Calculated properties

## diamond cubic elemental silicon, Au interstitial, net spin 1 μB at charge 0 and 0 μB at charge -1, in a metastable form at charge 0
HISS results
remark: one charge is never the lowest (negative U); the carrier changes its orbital on the way; one vibration describes it poorly; such barriers missed their lab check, and real ones can be far lower
classical barrier to electron trapping by the defect in charge state 0, from configuration-coordinate curves: 0.27 eV

## freestanding (111)-oriented Hf$_{0.5}$Zr$_{0.5}$O$_{2}$ thin film 2 cation layers thick, cut from the ferroelectric orthorhombic Pca2_1 phase, polar axis c, Hf and Zr in alternate planes, bare
r2SCAN+rVV10 results
remark: not checked against measurements
effective co-ordination number of cation layer 1, counting inwards from the face with positive bound polarisation charge: 5.6
effective co-ordination number of cation layer 2, counting inwards from the face with positive bound polarisation charge: 5.7

## gaseous CF3Br, name: bromotrifluoromethane
binary-encounter-Bethe (BEB) theory on Hartree-Fock orbitals with an ωB97M-V threshold results
remark: not checked against measurements
ionization rate constant K$_{iz}$ for Maxwellian electrons at T$_{e}$ = 2 eV: 9.7e-17 m³/s
ionization rate constant K$_{iz}$ for Maxwellian electrons at T$_{e}$ = 3 eV: 9.5e-16 m³/s
ionization rate constant K$_{iz}$ for Maxwellian electrons at T$_{e}$ = 5 eV: 7e-15 m³/s
ionization rate constant K$_{iz}$ for Maxwellian electrons at T$_{e}$ = 10 eV: 4.2e-14 m³/s

## reaction NH$_{3}$* + O* → NH$_{2}$* + OH* on the Al/Rh-terminated RhAl(110) surface
rev-vdW-DF2 results
N-H separation at the saddle point for the dissociating bond: 1.40 Å
TS H···O distance (bond formation): 1.14 Å
rigid-slab imaginary frequency at the first-order saddle point, given as a positive number: 508 cm⁻¹
q$_{ads}$(TS), net Bader charge: -1.44 e
ΔZPE‡ (forward): -0.14 eV